[DFT-PBE] WMoN2 (P3m1), +1.5% biaxial strain in the (10-10) plane: E_strain = 7.248 meV per atom, average in-plane stress (tensile positive) = 6.823 GPa
[Stillinger-Weber (force field)] Hg6ZnSeTe6 (R3m), -1% biaxial strain in the (0001) plane: E_strain = 1.503 meV per atom, average in-plane stress (tensile positive) = -0.761 GPa